solid Sm(C2H12B2N)3(thf) (C2H12B2N has SMILES [BH3-][N+]([BH3-])(C)C) (molecular crystal, space group Pca21, 8 formula units per primitive cell) was studied in rev-vdW-DF2, where its average length of the Sm–O bonds equals 2.486 Å, its average length of the Sm–B bonds equals 2.833 Å, its intermolecular d_min(H···H) equals 1.90 Å, its shortest intermolecular C···H distance equals 2.70 Å and its shortest intermolecular B···H distance equals 2.89 Å.